Simulation summary

Within r2SCAN+rVV10 and r2SCAN, HgCd2Te3 in Cmc21 is found to have an elastic constant C44 of 10.9 GPa, an elastic constant C55 of 10.8 GPa and an elastic constant C66 of 12.0 GPa.
Ni9 Ti2 Zr1 in R-3m was studied in HSE06 + spin-orbit coupling, where its undoped electrical conductivity over relaxation time at 300 K equals 120 ×10¹⁸ per Ω m s, its undoped electrical conductivity over relaxation time at 600 K equals 130 ×10¹⁸ per Ω m s and its undoped electrical conductivity over relaxation time at 900 K equals 130 ×10¹⁸ per Ω m s.
Within DFT-r2SCAN, Bi6 La4 Rh7 in Im-3m is found to have a phonon energy at 50% accumulation of the 77 K electrical resistivity of 8.2 meV.
Within DFT-r2SCAN, Cu2 Mg1 S4 Si1 in I-42m is found to have a wavenumber of the most intense infrared band of 488 1/cm, an integrated molar absorption coefficient of the strongest IR band of 883 km/mol, a total infrared intensity of 2601 km/mol and a wavenumber of the highest-lying longitudinal polar phonon of 543 1/cm.
Mobile electrons in reedmergnerite (NaSi3BO8) was studied in r2SCAN + spin-orbit coupling, where its max. power factor/τ (T = 300 K) equals 3.0 ×10¹⁰ W/(m K² s), its max. power factor/τ (T = 600 K) equals 8.3 ×10¹⁰ W/(m K² s) and its max. power factor/τ (T = 900 K) equals 15 ×10¹⁰ W/(m K² s).
Holes in alpha-AgAlO2 was studied in HSE06 + spin-orbit coupling, where its S at carrier concentration 1e+18 cm⁻³ and T = 300 K equals 754 μV/K, its S at carrier concentration 1e+19 cm⁻³ and T = 300 K equals 556 μV/K, its S at carrier concentration 1e+20 cm⁻³ and T = 300 K equals 358 μV/K and its S at carrier concentration 1e+21 cm⁻³ and T = 300 K equals 166 μV/K.
N2 Si1 Zr4 in Cmcm was studied in DFT-r2SCAN, where its maximum phonon energy equals 66 meV.
Ag1 In1 Te3 Zn1 in Cm was studied in HSE06 + spin-orbit coupling, where its undoped electrical conductivity over relaxation time at 600 K equals 0.00054 ×10¹⁸ per Ω m s and its undoped electrical conductivity over relaxation time at 900 K equals 0.017 ×10¹⁸ per Ω m s.
Cs1 In5 S8 in C2/m was studied in DFT-r2SCAN, where its vibrational free energy at 50 K equals 31 meV/atom, its vibrational free energy at 100 K equals 26 meV/atom, its vibrational free energy at 200 K equals 5 meV/atom, its vibrational free energy at 298 K equals -27 meV/atom, its vibrational free energy at 600 K equals -166 meV/atom and its vibrational free energy at 1000 K equals -411 meV/atom.
Na4OBr2 in I4/mmm was studied in DFT-r2SCAN, where its mean phonon frequency ⟨ω⟩ for Na atoms equals 168 1/cm, its mean phonon frequency ⟨ω⟩ for O atoms equals 346 1/cm and its mean phonon frequency ⟨ω⟩ for Br atoms equals 76 1/cm.
Holes in Ge3 Sn1 Te4 in R3m was studied in r2SCAN + spin-orbit coupling (remark: The undoped crystal's own electrons and holes change the coefficient by 10 μV/K or more up to 10¹⁸ per cm³ at 300 K, up to 10¹⁹ at 600 K and up to 10¹⁹ at 900 K, and the second set's often at heavier doping and lower temperature too. Those values hang on the gap, and on giving electrons and holes the same relaxation time. r2SCAN usually makes a gap too narrow. HSE06 gives these bands a gap of 0.17 eV), where its peak relaxation-time-normalized power factor at 300 K with S at least 100 μV K⁻¹ in absolute value equals 13 ×10¹⁰ W/(m K² s).
Within DFT-r2SCAN, In1 Sc2 Se4 in Cmcm is found to have a frequency of the highest phonon mode of 284 1/cm, a phonon band center of 138 1/cm, a Debye temperature from the mean lattice vibrational frequency of 264 K, a largest gap in the phonon spectrum of 0 1/cm, a vibrational zero-point energy of 25.6 meV/atom and an isochoric specific heat capacity (298 K) of 0.321 kJ/(kg K).
Se3 Zr1 in P2_1/m was studied in r2SCAN + spin-orbit coupling (remark: The undoped crystal's own electrons and holes change the coefficient by 10 μV/K or more up to 10¹⁸ per cm³ at 600 K and up to 10¹⁹ at 900 K, and the second set's often at heavier doping and lower temperature too. Those values, of which some even have their sign reversed, hang on the gap, and on giving electrons and holes the same relaxation time. r2SCAN usually makes a gap too narrow. HSE06 gives these bands a gap of 0.93 eV), where its electrical conductivity per relaxation time σ/τ of the undoped material in its most conductive direction at 300 K equals 0.00016 ×10¹⁸ per Ω m s, its electrical conductivity per relaxation time σ/τ of the undoped material in its most conductive direction at 600 K equals 0.12 ×10¹⁸ per Ω m s, its electrical conductivity per relaxation time σ/τ of the undoped material in its most conductive direction at 900 K equals 1.4 ×10¹⁸ per Ω m s, its second-largest eigenvalue of the σ/τ tensor at zero doping and 300 K equals 9.1e-05 ×10¹⁸ per Ω m s, its second-largest eigenvalue of the σ/τ tensor at zero doping and 600 K equals 0.054 ×10¹⁸ per Ω m s and its second-largest eigenvalue of the σ/τ tensor at zero doping and 900 K equals 0.54 ×10¹⁸ per Ω m s.
Within HSE06 + spin-orbit coupling, B32 NaIn is found to have an intrinsic charge-carrier density (ni, 300 K) of 4.9e+20 per cm³, an intrinsic charge-carrier density (ni, 600 K) of 5.3e+20 per cm³ and an intrinsic charge-carrier density (ni, 900 K) of 5.8e+20 per cm³.
NaEr(PO4)F in C2/m (at 300 K) was studied in DFT-r2SCAN, where its force from third-order IFCs as % of that from second-order IFCs at classical thermal displacements equals 13, its 100 × τ_4ph⁻¹/τ_total⁻¹ for heat-carrying modes equals 22 and its wave-like tunneling share of κL in percent equals 20.
Mobile electrons in Ag1 C1 N1 O1 in P2_1/m was studied in r2SCAN + spin-orbit coupling, where its S at carrier concentration 1e+18 cm⁻³ and T = 900 K equals -749 μV/K, its S at carrier concentration 1e+19 cm⁻³ and T = 900 K equals -551 μV/K, its S at carrier concentration 1e+20 cm⁻³ and T = 900 K equals -355 μV/K and its S at carrier concentration 1e+21 cm⁻³ and T = 900 K equals -173 μV/K.
Cd1 Cs1 Dy1 Te3 in Cmcm was studied in r2SCAN+rVV10, where its vibrational free energy at 50 K equals 14 meV/atom, its vibrational free energy at 100 K equals 5 meV/atom, its vibrational free energy at 200 K equals -28 meV/atom, its vibrational free energy at 298 K equals -74 meV/atom, its vibrational free energy at 600 K equals -258 meV/atom and its vibrational free energy at 1000 K equals -563 meV/atom.
Ag1 Au1 F4 in I4/mcm was studied in r2SCAN + spin-orbit coupling (remark: The undoped crystal's own electrons and holes change the coefficient by 10 μV/K or more up to 10¹⁹ per cm³ at 900 K, and the second set's often at heavier doping and lower temperature too. Those values hang on the gap, and on giving electrons and holes the same relaxation time. r2SCAN usually makes a gap too narrow. HSE06 gives these bands a gap of 2.66 eV; The holes are so heavy that they may hop rather than move in bands, which the calculation assumes), where its intrinsic charge-carrier density (ni, 600 K) equals 5.2e+15 per cm³ and its intrinsic charge-carrier density (ni, 900 K) equals 6.5e+17 per cm³.
Holes in GaSiTe3 in P-31m was studied in r2SCAN + spin-orbit coupling (remark: The undoped crystal's own electrons and holes change the coefficient by 10 μV/K or more up to 10¹⁸ per cm³ at 300 K, up to 10¹⁹ at 600 K and up to 10²⁰ at 900 K, and the second set's often at heavier doping and lower temperature too. Those values, of which some even have their sign reversed, hang on the gap, and on giving electrons and holes the same relaxation time. r2SCAN usually makes a gap too narrow. HSE06 gives these bands a gap of 0.42 eV), where its S at carrier concentration 1e+18 cm⁻³ and T = 300 K equals 241 μV/K, its S at carrier concentration 1e+19 cm⁻³ and T = 300 K equals 195 μV/K, its S at carrier concentration 1e+20 cm⁻³ and T = 300 K equals 94 μV/K and its S at carrier concentration 1e+21 cm⁻³ and T = 300 K equals 71 μV/K.
Within DFT-r2SCAN, Mn1 Ru1 Sn1 Ta1 in F-43m is found to have a mean onsite force constant of the tantalum atoms of 217 N/m, a mean onsite force constant of the manganese atoms of 185 N/m, a mean onsite force constant of the ruthenium atoms of 243 N/m and a mean onsite force constant of the tin atoms of 228 N/m.
Within DFT-r2SCAN, Mo1 Ni1 P1 in P-62m is found to have an electron-phonon coupling strength of 0.78, a Σλ_ν/λ for the three lowest phonon branches (ν = 1–3) of 20 %, a superconducting transition temperature of 9.1 K, a superconducting Tc from anisotropic theory of 8.9 K, a McMillan superconducting critical temperature of 9.7 K and a superconducting transition temperature from the Allen–Dynes formula of 10 K. When it is measured, the superconducting temperature is 15.5 K (Fe2P type, resistivity).
Within r2SCAN + spin-orbit coupling, mobile electrons in B1 Be2 F2 O3 Rb1 in R-3c is found to have a peak relaxation-time-normalized power factor at 600 K with S at least 100 μV K⁻¹ in absolute value of 9.5 ×10¹⁰ W/(m K² s).
Al2 In1 Sb3 in Cc (temp. 300 K) was studied in r2SCAN+rVV10, where its frequency at which the normalised accumulated lattice thermal conductivity reaches 50% equals 30 1/cm and its frequency at which the normalised accumulated lattice thermal conductivity reaches 90% equals 79 1/cm.
Within r2SCAN+U, F5 S1 V1 Zn1 in P-1 is found to have a mean phonon frequency ⟨ω⟩ for Zn atoms of 169 1/cm, a mean phonon frequency ⟨ω⟩ for V atoms of 342 1/cm, a mean phonon frequency ⟨ω⟩ for S atoms of 221 1/cm and a mean phonon frequency ⟨ω⟩ for F atoms of 293 1/cm.